Crystal, Space group, System, Functional, Remark, Result
solid CaMg(hmds)4, -, "crystalline molecular solid, P-1, 2 formula units per primitive unit cell, crystallographic disorder removed in the model", rev-vdW-DF2, -, D_calc 1.095 g/cc
Ru24Ta36N40 as a non-crystalline solid, -, prepared by the melt-quenching technique, PBEsol, not fully relaxed; a learned potential made the glass, mass density (ρm) 12.3 g/cc
Ni72Al18C10 as a non-crystalline solid, -, "melt-and-quench model, FM starting guess for the moments", PBEsol, some light atoms bonded to each other; a learned potential made the glass, mass density (ρm) 7.53 g/cc
Ru35Zr65 as a non-crystalline solid, -, prepared by the melt-quenching technique, PBEsol, not fully relaxed; a learned potential made the glass, mass density (ρm) 8.15 g/cc
"wurtzite AlN with Mg on 25% of the cation sites and Hf on 25% of the cation sites, with the dopants filling whole columns along c", -, "stress-free, Al24Mg12Hf12N48 cell", r2SCAN+rVV10, -, density (ρ) 5.484 g/cc; effective polar phonon frequency normal to the c axis 604 cm^-1; effective polar phonon frequency for E ∥ c 404 cm^-1
Al, Fm-3m, "randomly placed Zr atoms on Al sites, 2.9 per 100 lattice sites", PBEsol, -, D_calc 2.92 g/cc; ΔV/V0 vs. the defect-free crystal with equal site count (uncertainty ≥ 0.5 percentage points) 1.1 %
NiAl, Pm-3m, "randomly placed Ta atoms on Al sites, 2.8 per 100 lattice sites, or 6% of the Al sites, begun with parallel moments", PBEsol, -, D_calc 6.60 g/cc; ΔV/V0 vs. the defect-free crystal with equal site count (uncertainty ≥ 0.5 percentage points) 1.8 %
Rh65Ti35 as a non-crystalline solid, -, prepared by the melt-quenching technique, PBEsol, one sample is partly crystalline; a learned potential made the glass, mass density (ρm) 9.61 g/cc
"Al-doped m-ZrO2 (P21/c), 12.5 cat% Al, with 3.12% compensating O vacancies", -, "in-plane cell vectors of the polar phase's (001) plane scaled by +2% biaxial strain, own orientation of lowest energy, one special quasi-random Zr28Al4O62 cell", r2SCAN+rVV10, -, density (ρ) 5.493 g/cc; effective IR-active phonon frequency 345 cm^-1
wurtzite Zn0.67Mg0.33O with Se on 4.17% of the anion sites, -, "stress-free, one quasi-random Zn32Mg16O46Se2 cell", r2SCAN+rVV10, -, density (ρ) 4.850 g/cc; effective polar phonon frequency normal to the c axis 429 cm^-1; effective polar phonon frequency for E ∥ c 392 cm^-1
monoclinic (P21/c) HfO2 with Al on 6.25% of the cation sites and W on 3.12% of the cation sites, -, "stress-free, one quasi-random Hf29Al2WO64 cell", r2SCAN+rVV10, -, density (ρ) 9.852 g/cc; effective IR-active phonon frequency 342 cm^-1
amorphous Ru30W45C25, -, melt-quenched, PBEsol, a learned potential made the glass, mass density (ρm) 15.1 g/cc
polar orthorhombic (Pca21) HfO2 with Ho on 18.8% of the cation sites and compensating vacancies on 4.69% of the O sites, -, "stress-free, one quasi-random Hf26Ho6O61 cell", r2SCAN+rVV10, the polar phase is strongly distorted, density (ρ) 10.095 g/cc; effective IR-active phonon frequency 266 cm^-1
"tetragonal Hf0.75Zr0.25O2:Si (P42/nmc, Si at 3.12% of cations)", -, "unstressed, disorder represented by a single Hf23Zr8SiO64 quasirandom cell", r2SCAN+rVV10, "the tetragonal cell is distorted, and is tetragonal only on average; the atoms moved further after the cell was relaxed, which leaves some stress", density (ρ) 9.247 g/cc; effective IR-active phonon frequency 220 cm^-1
scandium trialuminide, Pm-3m, "Ti randomly substituted for Sc, c = 5.8/100 per lattice site, or 23% relative to Sc sites only", PBEsol, -, D_calc 3.18 g/cc; ΔV/V0 vs. the defect-free crystal with equal site count (uncertainty ≥ 0.5 percentage points) -2.5 %
Cu, Fm-3m, "randomly placed Ar atoms on Cu sites, 5.8 per 100 lattice sites", PBEsol, "the lattice partly rebuilt itself on relaxing; a cell changed shape, which a film might not allow", D_calc 8.23 g/cc; ΔV/V0 vs. the defect-free crystal with equal site count (uncertainty ≥ 0.5 percentage points) 11.4 %
copper dialuminide, I4/mcm, "Re randomly substituted for Cu, c = 11.9/100 per lattice site, or 36% relative to Cu sites only", PBEsol, not fully relaxed, D_calc 5.82 g/cc; ΔV/V0 vs. the defect-free crystal with equal site count (uncertainty ≥ 0.5 percentage points) 5.9 %
m-phase Hf0.5Zr0.5O2 (P21/c) containing yttrium at 12.5% and molybdenum at 6.25% of all cations, -, "unstressed, disorder represented by a single Hf13Zr13Y4Mo2O64 quasirandom cell", r2SCAN+rVV10, -, density (ρ) 7.524 g/cc; effective IR-active phonon frequency 333 cm^-1
"polar orthorhombic Hf0.5Zr0.5O2 (Pca2₁) with C on 1.56% of anion sites, charge-compensated by vacancies on 1.56% of O sites", -, "unstressed, disorder represented by a single Hf16Zr16CO62 quasirandom cell", r2SCAN+rVV10, -, density (ρ) 8.208 g/cc; effective IR-active phonon frequency 298 cm^-1
solid Fe(C7H9O)(C5H5) (C7H9O has SMILES CC(O)c1cc[cH-]c1), -, "molecular solid, space group: I41cd, formula units per primitive cell: 8", rev-vdW-DF2, -, D_calc 1.545 g/cc; lattice constant a 22.981 Å; lattice constant c 7.494 Å
m-phase ZrO2 (P21/c) containing germanium at 6.25% and tin at 6.25% of all cations, -, "unstressed, disorder represented by a single Zr28Ge2Sn2O64 quasirandom cell", r2SCAN+rVV10, -, density (ρ) 5.886 g/cc; effective IR-active phonon frequency 341 cm^-1
tantalum, Im-3m, "Sn randomly substituted for Ta, defect-to-lattice-site ratio 12.0:100", PBEsol, -, D_calc 16.1 g/cc; ΔV/V0 vs. the defect-free crystal with equal site count (uncertainty ≥ 0.5 percentage points) 2.3 %